First-principles data

DFT-LDA run on In4GaSbAs4 in Imm2 finished: excess enthalpy over a mechanical mixture of Imm2 In4GaSb5 and Imm2 In4GaAs5 = 1.920 meV per atom
PBEsol+D3(BJ) run on In4GaSb2As3 in Cm finished: excess enthalpy over a mechanical mixture of Imm2 In4GaSb5 and Imm2 In4GaAs5 = 7.726 meV per atom